Computed values

| formula | symmetry | system | functional | remark | result |
|---|---|---|---|---|---|
| La$_{3}$GeS$_{2}$ | P$\bar{3}$m1, No. 164 | (11$\bar{2}$0) surface plane, thickness t = 6.4 Å | HSE06 hybrid DFT | - | work function 3.0 eV |
| NbCu2 | P6/mmm | (11-20) surface, 6.4 Å film | r2SCAN meta-GGA | - | work function 4.8 eV |
| FeNbGe$_{2}$ | P4/nmm, No. 129 | - | DFT (PBEsol) | - | energy of formation -0.3 eV per atom |
| Mn$_{3}$Pt | Pm$\bar{3}$m, No. 221 | (111) surface plane, thickness t = 4.1 Å | HSE06 hybrid DFT | - | density of states within about 0.2 eV of the Fermi level 0.580 states/eV per atom; spin polarisation near the Fermi level -28.39 % |
| HfGe$_{2}$ | C2/c, No. 15 | zirconium atom occupying a hafnium lattice site (Zr$_{Hf}$), 1-in-10 replacement | optB86b-vdW | - | density of states within about 0.4 eV of the Fermi level 0.291 states/eV per atom |
| AuCu$_{3}$In | Imma, No. 74 | - | PET-MAD-S 1.6 (machine-learned potential) | without LO-TO splitting | top optical phonon 226 cm⁻¹ |
| Zr$_{2}$InN | R$\bar{3}$m, No. 166 | (11$\bar{2}$0) surface plane, thickness t = 4.9 Å | DFT (PBEsol) | - | surface energy 1.8 J/m² |
| chalcopyrite AgInTe$_{2}$ | - | rhenium atom occupying a silver lattice site (Re$_{Ag}$), 1-in-10 replacement | MACE-MPA-0 (machine-learned potential) | - | substitution energy 3.4 eV |
| HfNi$_{2}$As$_{2}$ | P$\bar{3}$m1, No. 164 | (11$\bar{2}$0) surface plane, thickness t = 5.9 Å | vdW-DF-C09 | doubtful: it includes the strain energy of another functional's geometry | surface energy 1.7 J/m² |
| LuScCF$_{2}$ | C2/m, No. 12 | - | BEEF-vdW | - | mean electron mass 0.67 electron masses |
| ordered PtS$_{1.5}$Se$_{0.5}$ | Cm, No. 8 | nanosheet, 1 layer thick | r2SCAN+D3(BJ) | doubtful | electron affinity 4.8 eV |
| Au$_{8}$CuGe$_{2}$ | C2/m, No. 12 | (010) surface plane, thickness t = 10.6 Å | DFT (PBEsol) | - | work function 5.0 eV |
| ordered Sr$_{0.5}$Ca$_{0.5}$Si$_{0.75}$Ge$_{0.25}$N | Pm, No. 6 | - | HSE06 hybrid DFT | doubtful: it includes the strain energy of another functional's geometry | energy of mixing from SrCaGe2N2 and SrCaSi2N2 in the P21/m structure 24.51 meV/atom |
| Mg$_{12}$Nd | C2/m, No. 12 | neutral hydrogen interstitial (H$_{i}$), supercell size: 26 atoms, chemical potential limit: Mg-rich | PET-OMat-S (machine-learned potential) | - | defect formation energy -0.1 eV |
| FePd3Ag | C2/m | - | PBEsol+DMFT | doubtful: the cells may differ in a second way, such as a distortion that only some of them made, so their differences needn't come from the stated change | largest lasting moment of a d shell in the paramagnet 2.834 μB; largest instantaneous moment of a d shell 2.983 μB |
| Ba2LaO6Ru | R-3 | Ta substituting for Ba, site fraction 1/6 | vdW-DF2 | - | net spin moment of the cell 6 μB; largest spin moment on one atom 1.532 μB |
| Zr$_{3}$Pt$_{2}$PdZn$_{3}$ | P$\bar{6}$2m, No. 189 | (10$\bar{1}$0) surface plane, thickness t = 12.4 Å | DFT (PBEsol) | - | work function 4.1 eV |
| CdZn2O3 | Cmc21 | - | HSE06 hybrid DFT | - | calculated band gap 1.7 eV |
| Y$_{2}$AgSn | P4/mmm, No. 123 | platinum atom occupying a silver lattice site (Pt$_{Ag}$), 25% Pt doping | LDA+SOC | - | density of states within about 0.4 eV of the Fermi level 0.738 states/eV per atom |
| Y$_{2}$HfRh$_{2}$ | P4/mbm, No. 127 | - | vdW-DF-cx | doubtful: it includes the strain energy of another functional's geometry | energy of formation -0.7 eV per atom |
| Sr$_{2}$Au$_{3}$AgGa$_{4}$ | P$\bar{4}$m2, No. 115 | - | r2SCAN meta-GGA | - | lattice constant a 4.505 Å; lattice constant c 10.55 Å |
| MoRu$_{4}$Al$_{3}$ | I4/mmm, No. 139 | neutral ruthenium on the molybdenum site (Ru$_{Mo}$), supercell size: 32 atoms, reference: pure elements | DFT (PBEsol) | - | defect formation energy 1.5 eV |
| Ti$_{5}$MoCo$_{4}$ | P4/mmm, No. 123 | neutral vacant titanium site (Va$_{Ti}$) (site 1 of 3), cell size N$_{atoms}$ = 40 | r2SCAN meta-GGA | - | density of states within about 0.4 eV of the Fermi level 0.912 states/eV per atom |
| Al$_{5}$InAs$_{6}$ | P31m, No. 157 | - | HSE06 hybrid DFT | - | calculated band gap 2.2 eV |
| HfZrCoSi$_{2}$ | C2/m, No. 12 | (010) surface plane, thickness t = 7.7 Å | r2SCAN meta-GGA | - | work function 4.3 eV |
| TiNbCo$_{2}$Al$_{10}$ | I4/mmm, No. 139 | - | r2SCAN-L | doubtful: it includes the strain energy of another functional's geometry | energy of formation -0.4 eV per atom |
| TlAuI$_{6}$ | C2/m, No. 12 | - | DFT-LDA | doubtful: it relaxed to a cell whose proportions differ from the given one's by over 8% | calculated smallest direct gap 0.476 eV |
| ordered Mg$_{0.25}$Cd$_{0.25}$Hg$_{0.5}$Te | R3m, No. 160 | - | r2SCAN meta-GGA | - | calculated smallest direct gap 0.331 eV |
| SrZnO$_{2}$ | R$\bar{3}$m, No. 166 | (11$\bar{2}$0) surface plane, thickness t = 7.6 Å | DFT (PBEsol) | - | surface energy 0.5 J/m² |
| W$_{6}$IrCo | Pm$\bar{3}$, No. 200 | gold atom occupying an iridium lattice site (Au$_{Ir}$), 1-in-4 replacement | DFT (PBEsol) | - | lattice constant a 4.929 Å; mean distance from the doped site to its 12 nearest neighbours 2.778 Å; change in volume per atom 0.398 % |
| A15 Ta3Si | Pm-3n | - | PET-OMat-S (machine-learned potential) | - | longitudinal speed of sound in a polycrystal 4.635 km/s; transverse speed of sound in a polycrystal 2.389 km/s; elastic Debye temperature 310.5 K |
| MgZr2Mo | P4/mmm | (110) surface, 7.2 Å film | DFT (PBEsol) | - | density of states within about 0.2 eV of the Fermi level 1.126 states/eV per atom |